Task: estimate the r2SCAN+rVV10 result for a slab model of the tetragonal ZrO2 (001) surface (P42/nmc, free-standing, 12 cation layers) (indexed on a 3.6 × 3.6 × 5.2 Å cell, bare) (remark: not checked against measurements).
Answer: average bond length d_avg in cation layer 1 from the surface (mean of both sides of the slab) 2.055 angstrom, average bond length d_avg in cation layer 2 from the surface (mean of both sides of the slab) 2.119 angstrom, average bond length d_avg in cation layer 3 from the surface (mean of both sides of the slab) 2.142 angstrom, average bond length d_avg in cation layer 4 from the surface (mean of both sides of the slab) 2.150 angstrom, average bond length d_avg in cation layer 5 from the surface (mean of both sides of the slab) 2.153 angstrom and average bond length d_avg in cation layer 6 from the surface (mean of both sides of the slab) 2.154 angstrom

Task: estimate the RPBE//rev-vdW-DF2 result for CH3C(C)O(a) → CH3CC(a) + O(a) on the (110) face of CsCl-prototype RuSi terminated by both Ru and Si (remark: not checked against measurements).
Answer: ΔE_rxn (species adsorbed separately) 0.18 eV

Q: What does r2SCAN on r2SCAN+rVV10 geometries give for one CO molecule in amorphous SiCN:H with a hydrogen content of 39 at.% (simulation cell Si36N22C28H54) (at one cell's lowest site, centred 2.78 Å from the nearest atom of the undisturbed glass, closest contact C to H 2.69 Å) (remark: not checked against measurements; the glass is a bond-switching model; for the intact gas, which may also react with the glass)?
A: The solution energy (relative to the free gas, negative if bound) is -0.09 eV.

Task: estimate the HSE06 on r2SCAN geometries result for an In atom (neighbours O at 2.07, 2.08, 2.21, 2.27, 2.31 and 2.37 Å; nearest metal Zn at 3.06 Å; 4.49 Å from the defect) at an O vacancy (charge +1; the missing O was bonded to 1 In, 1 Ga and 1 Zn; nearest metals Ga at 1.6 Å, Zn at 1.8 Å, In at 2.0 Å, Zn at 3.4 Å and In at 3.4 Å) in amorphous InGaZnO4 (cooled at 3 K/ps) (remark: a learned potential made the glass; this form is never the stable one in HSE06).
Answer: integrated s spin density within the atom's PAW sphere 0.005 electrons, p spin population ρ_p inside the atom's PAW sphere 0.003 electrons and l = 2 spin population in the atom's PAW augmentation sphere 0.001 electrons

Task: estimate the ωB97M-V//ωB97X-D3(BJ) result for the gas-phase dissociation Co(SiCl3)(CO)2⁺ → Co(CO)2 + SiCl3⁺ (remark: not checked against measurements; the double hybrid and the other functionals disagree).
Answer: dissociation energy at 0 K 2.89 eV

Q: What does rev-vdW-DF2 give for S adsorbed on Co/Si-terminated CoSi(100) (1.3 S atoms/nm², most stable site) (remark: this method missed its lab check on pure metals; the clean slab may be magnetic)?
A: The energy change on adsorbing one sulfur atom from gaseous H2S, leaving H2 in the gas phase (negative if energy is released) is -1.47 eV.

Task: estimate the r2SCAN result for a free-standing 2.96 nm thick (100) film of TiN [Fm-3m] (14 atomic layers, 300 K, current along [001]) (remark: not checked against measurements).
Answer: ballistic Landauer conductance per unit width at μ − E_F = -0.2 eV 39.7 G₀/nm, ballistic Landauer conductance per unit width at μ − E_F = -0.1 eV 40.3 G₀/nm, ballistic Landauer conductance per unit width at μ − E_F = +0.1 eV 42.8 G₀/nm and ballistic Landauer conductance per unit width at μ − E_F = +0.2 eV 44.2 G₀/nm

Task: estimate the optB88-vdW//rev-vdW-DF2 result for CH2CCH2 adsorbed on the Ir(111) surface (remark: the same calculation in rev-vdW-DF2 missed its lab check).
Answer: adsorption energy ΔE_ads (exothermic negative) -2.51 eV and E_f (vs. CH4(g), H2(g)) 2.13 eV

Q: What does PBE0-D3(BJ) give for the gas-phase reaction BCpMe2 → BMe2 + Cp?
A: The shortest B-C bond to the ligand that leaves, measured in the reactant before dissociation is 1.611 angstrom, the upper end of the range of B–C distances to the leaving ligand in the optimized reactant structure is 3.247 angstrom, the summed Wiberg-Mayer bond order to the departing ligand is 1.15, the relaxed force constant of the bond that breaks is 258 N/m, the total Bader charge of the departing ligand in the reactant complex is -0.62 e and the electronic bond dissociation energy without fragment relaxation is 425 kJ/mol.

Q: What does rev-vdW-DF2//r2SCAN+rVV10 give for the reaction HfCl4 → HfCl3* + Cl* on clean (110) surface of molybdenum (1.12 nm² cell) (remark: not checked against measurements; the product is barely a minimum)?
A: The reaction energy from the separated reactants to the adsorbed products is -2.85 eV.

Task: estimate the r2SCAN+rVV10 result for the reaction Ga* + 3 F* + 2 PMe3(g) → Ga vacancy + GaF3(PMe3)2(g) at a top Ga atom (originally bonded to 3 F and 2 O) on fluorinated β-Ga2O3(010) with 11.6 F/nm² (1.37 nm² cell) (remark: not checked against measurements; the surface is metastable, as it has a lower form).
Answer: overall reaction energy per removed atom 2.33 eV

Task: estimate the ωB97M-V//ωB97X-D3(BJ) result for the gas-phase proton-transfer reaction NbI5 + HCl → NbClI4 + HI (remark: this method missed its lab check on activation energies).
Answer: enthalpy of activation at 298 K (singlet pathway, from separated reactants) 23.2 kJ/mol

Task: estimate the rev-vdW-DF2//r2SCAN+rVV10 result for the reaction Ti(hfac)* + F* + Hhfac(g) → Ti(hfac)2* + HF(g) at a top Ti atom (originally bonded to 4 O and 2 F) on fluorinated anatase TiO2 (101) slab with 10.3 F atoms per square nanometre (1.16 nm² cell) (remark: not checked against measurements; a state may be metastable; crowded by its periodic images).
Answer: ΔE_uptake of the ligand 0.95 eV

Q: What does HSE06 give for YCI [C2/m] (r2SCAN structure, axes b < a < c) (remark: without dispersion, so weakly bound layers or chains may lie too far apart)?
A: The ρλ product (constant mean free path, from the direction-averaged conductivity) is 43.2 ×10⁻¹⁶ Ω m².

Q: What does r2SCAN+rVV10 give for XeF2 adsorbed on the α-cristobalite SiO2 (101) surface with 2.4 OSiMe3 nm⁻² and 2.4 OH nm⁻² (coverage 0.61 per nm², intact) (remark: distant slab atoms move, so it may depend on the cell's size; one of several forms of this termination; at best metastable, as a reacted form is lower in r2SCAN+rVV10)?
A: The total Bader charge summed over the adsorbate atoms, net of nuclear charge is -0.01 e and the adsorption-induced vacuum level shift is -0.08 eV.

Q: What does ωB97M-V without VV10//ωB97X-D3(BJ) give for gaseous Co(MeCp)(CO)2 (name: dicarbonyl(methylcyclopentadienyl)cobalt) (remark: not checked against measurements)?
A: The α_iso (static, electronic) is 17.9 Å3.

Task: estimate the optB88-vdW//rev-vdW-DF2 result for SiHBr3(ads) on Si-terminated TiSi2(111), C54 phase (remark: the same calculation in rev-vdW-DF2 missed its lab check on binding energies; some starts fell apart, so it may be short-lived).
Answer: harmonic Gibbs free energy of adsorption at 10 Pa and 200 °C 0.71 eV, harmonic Gibbs free energy of adsorption at 10 Pa and 300 °C 0.97 eV and harmonic Gibbs free energy of adsorption at 10 Pa and 400 °C 1.22 eV

Task: estimate the HSE06 result for hydrogen in an interstitial position in InP (charge +1) (remark: rough, as an atom is too loosely held to be harmonic).
Answer: H–P stretching force constant for the nearest P atom 19.3 eV/Å², H–In stretching force constant for the nearest In atom 0.6 eV/Å² and bond-stretching force constant between hydrogen and each of its 2nd to 4th closest indium atoms 0.0 eV/Å²

Q: What does rev-vdW-DF2 give for chain-C6 adsorbed on Ru(10-15) (chain-C6: a chain of bare carbon atoms)?
A: The q_Bader(ads) is -1.85 e, the Δφ on adsorption at 1.35 nm² per adsorbate is 0.11 eV and the upper end of the adsorbate's harmonic vibrational spectrum is 1459 1/cm.

Task: estimate the r2SCAN result for an O atom (bonded to 1 Ga and 3 Zn; 3.47 Å from the defect) at interstitial H (charge -1; as a hydroxyl; nearest metals Ga at 2.4 Å, Zn at 2.5 Å, Zn at 2.5 Å, Zn at 2.6 Å and Zn at 3.0 Å) in amorphous Ga-Zn oxide (Ga:Zn = 1:2) (remark: not checked against measurements; a learned potential made the glass; it may ionize in a larger cell; metals trap two of the electrons, and in HSE06 such forms are almost never as stable as charge +1; without the cell's charged background, about 0.2 eV higher per unit of positive charge; with the core hole its sign may differ).
Answer: O 1s BE shift (initial state only) vs. mean O BE of the defect-free film 0.22 eV and initial-state ΔBE(O 1s) vs. the same atom without the defect -0.03 eV

Task: estimate the ωB97M-V//ωB97X-D3(BJ) result for the gas-phase dissociation Ir(Me-amd)(C2H4)2⁻ → Ir(Me-amd)(C2H4)⁻ + C2H4 (Me-amd: N,N'-dimethylacetamidinato) (remark: not checked against measurements).
Answer: dissociation energy at 0 K 1.08 eV

Task: estimate the r2SCAN+rVV10 result for the reaction GeCl2(g) + Cl* → GeCl3* (insertion in a surface bond) at a surface Si atom on Cl-covered Si(001)-2×1 (2.36 nm² cell) (remark: so low a frequency is only rough).
Answer: transition-state ν_imag (lower bound) 125 1/cm

Q: What does rev-vdW-DF2 give for a 2-atom Ti cluster on bare wurtzite ZnO(10-10) (lowest form found, including any reaction with the surface) (remark: the same calculation in r2SCAN+rVV10 missed its lab check; may include a change of the surface itself; it reacts with the surface, and a lower structure may well be missing)?
A: The E_b = [n E_adatom/slab − E_cluster/slab − (n − 1) E_slab]/n is 0.26 eV, the formation energy per atom relative to the bulk metal is -2.57 eV and the E_bind per atom, free-atom reference (positive = stable) is 7.95 eV.

Task: estimate the r2SCAN+rVV10 result for wurtzite GaN with Y on 33.3% of the cation sites ((0001) film at -3% biaxial strain, one quasi-random Ga32Y16N48 cell, lowest unconstrained path found for polarization reversal in 48 formula units).
Answer: volume per cation site (TS) 26.64 Å3, c/a at the transition state 1.719 and computed band-gap energy (at the transition state) 2.25 eV

Q: What does PBE0-D3(BJ) give for the gas-phase reaction WOF4 + NH3 → WOF3(NH2) + HF (remark: not checked against measurements; the barrier from the reactants' complex may be much higher)?
A: The one-step barrier height in enthalpy at 298 K with respect to the free reactants is 72.0 kJ/mol and the entropy of activation at 298 K and 1 bar (elementary step, from separated reactants) is -145 J/(mol K).

Task: estimate the HSE06 on r2SCAN geometries result for an O atom (bonded to 3 In and 1 Zn; 3.40 Å from the defect) at an O vacancy (charge 0; the missing O was bonded to 2 In and 1 Zn; nearest metals Zn at 1.7 Å, In at 1.7 Å, In at 2.1 Å, In at 3.2 Å and In at 3.4 Å) in a-In-Zn-O (cation ratio In:Zn = 1:1) (remark: such values missed their lab check; a learned potential made the glass).
Answer: ¹⁷O quadrupole coupling constant (C_Q) -1.43 MHz

Q: What does HSE06 give for a germanium dopant on a hafnium site in ordered Hf0.5Zr0.5O2 [Pc] (polar orthorhombic phase, Hf and Zr in alternate (001) planes, charge -1, spin 1/2, about C1 symmetry, nucleus: Zr with 7 O at 2.06 to 2.29 Å, 3.45 Å from the atom with the most spin) (remark: this charge is never the stable one; the isotropic part is numerically unsure by about 3 MHz; the isotropic part lacks core polarization)?
A: The ⁹¹Zr principal hyperfine coupling constant of smallest magnitude is -3.13 MHz, the intermediate-magnitude principal value of the ⁹¹Zr hyperfine tensor is -3.43 MHz and the A(⁹¹Zr) principal value (largest in magnitude) is -5.37 MHz.

Q: What does r2SCAN-D4//ωB97X-D3(BJ) give for the gas-phase dissociative electron attachment e⁻ + NbCl4(SMe) → NbCl4 + SMe⁻ (remark: not checked against measurements)?
A: The 0 K thermochemical limit for the reaction is 0.51 eV.

Task: estimate the transition-state theory on r2SCAN+rVV10 result for the etch step (*Ge)2(*SiH)GeH + HF(g) → (*Ge)2(*SiH)GeF + H2(g) (HF replacing H) on 2×1-reconstructed Si0.5Ge0.5(100) surface, one H per dimer atom (1.22 nm² cell) (remark: this method missed its lab check on barriers; a lower path may exist; one random arrangement of the alloy).
Answer: log10 of the rate per empty site in s⁻¹ for gas-phase reactant at 1 Torr crossing the barrier at 25 °C -16.3, log10 of the rate per empty site in s⁻¹ for gas-phase reactant at 1 Torr crossing the barrier at 250 °C -7.7, log10 of the rate per empty site in s⁻¹ for gas-phase reactant at 1 Torr crossing the barrier at 600 °C -3.0, log10 of the rate constant (s⁻¹) from the adsorbed state at 25 °C -10.9 and log10 of the rate constant (s⁻¹) from the adsorbed state at 250 °C -0.9

Task: estimate the DD-RSH-CAM result for platinum in an interstitial position in α-Si3N4 (remark: a lower state may be missing; spin-orbit coupling matters here, and is left out; less sure for a partly filled d or f shell; a charge may not be stable; the carriers may be the host's own; this method missed its lab check).
Answer: (3+/2+) CTL above the VBM 0.08 eV and (3+/2+) CTL below the CBM 7.17 eV

Task: estimate the r2SCAN result for Li on Ga's site next to Si on Ga's site in wurtzite GaN [P63mc] (charge -1, Cs symmetry, local vibrational mode: the 3rd highest of 5 found about its light atoms) (remark: further local modes may be missing; may lie within the host's longitudinal optical band).
Answer: KE(defect Si)/KE(mode) 0.18, KE(N)/KE(mode) for N at 1.80 Å from defect Si (higher ratio of 2 such atoms) 0.18, kinetic energy distribution (KED) fraction for the more weakly contributing of 2 N atoms located 1.80 Å from the defect Si 0.11, normalized kinetic energy distribution (KED) weight in the mode for a neighboring N atom 1.79 Å away from the defect's Si 0.10, normalized kinetic energy distribution (KED) weight in the mode for a neighboring N atom 1.72 Å away from the defect's Si 0.04 and normalised kinetic energy distribution (KED) weight of the N atom contributing more to the mode out of 2 nearby 0.03

Q: What does PBEsol give for polar orthorhombic (Pca21) ZrO2 with Ga on 6.25% of the cation sites and compensating vacancies on 1.56% of the O sites ((001) film at +1% biaxial strain, one quasi-random Zr30Ga2O63 cell) (remark: not checked against measurements)?
A: The average low-frequency dielectric constant at constant strain is 30.0, the static dielectric constant normal to the film at fixed strain is 35.5, the average high-frequency dielectric constant ε_∞ is 5.43, the clamped static relative permittivity along a (long axis) is 22.9, the strain-clamped static dielectric constant ε_bb is 31.5 and the ε_33^S (static, polar axis c) is 35.5.